r²SCAN+D3(BJ) predicts that Sb2AsTe2 in C2/m has a heat of formation of -0.05 eV atom⁻¹. r2SCAN gives PdCuPSeS in No. 36 a heat of formation of -0.37 eV atom⁻¹. rev-vdW-DF2 predicts that Sn4Se5S3 in Pm (remark: doubtful: it includes the strain energy of another functional's geometry) has a heat of formation of -0.31 eV atom⁻¹. N12 gives magnesium zinc selenide (Mg4ZnSe5) in No. 166 a heat of formation of -0.90 eV atom⁻¹. SevenNet-l3i5 (machine-learned potential) predicts that HfZrCo2Ni2Zn2 in No. 115 has a heat of formation of -0.38 eV atom⁻¹. MACE-MPA-0 (machine-learned potential) gives vanadium platinum nitride (V3PtN) in No. 221 a heat of formation of -0.85 eV atom⁻¹. AM05 gives Ba4SrPbN2Bi2 in No. 65 a heat of formation of -0.77 eV atom⁻¹. SCAN+rVV10 gives Zr4Se2TeS5 in No. 8 a heat of formation of -1.65 eV atom⁻¹.